Simulation summary

Task: estimate the a mean-field microkinetic model on r2SCAN+rVV10//rev-vdW-DF2 (worse than guessing on published processes) result for RhSi grown by thermal ALD on the Si-terminated (011) surface of MnP-type RhSi (lattice parameters b < a < c) with sequential pulses of Rh(acac)3 and then Si3H8 (doses: 10 Pa for 2 s then 100 Pa for 10 s, with 5 s purges, acac: acetylacetonate) (remark: this model missed its lab check; growth from the precursor alone may be false; the model has no sink for the precursor's carbon, so any that stays limits growth; no growth of RhSi, with solid C favoured; that may be false, as this functional puts deposition too far uphill).
Answer: net per-cycle Rh growth at 100 °C 0.00 atoms/nm² and net per-cycle Si growth at 100 °C 0.00 atoms/nm²

Q: What does a mean-field microkinetic model on r2SCAN+rVV10//rev-vdW-DF2 (worse than guessing on published processes) give for Rh growth on Rh(111) by thermal ALD with sequential exposures to Rh(hexafluoroacetylacetonate)(CO)2 and NH3 (doses: 10 Pa for 2 s then 100 Pa for 10 s, with 5 s purges, hfac: hexafluoroacetylacetonate) (remark: this model missed its lab check; the model has no sink for the precursor's carbon, so any that stays limits growth; the slab's lower magnetic state isn't used; no growth of Rh, with solid C favoured; that may be false, as this functional puts deposition too far uphill; not yet steady)?
A: The net per-cycle Rh growth at 200 °C is 0.00 atoms/nm².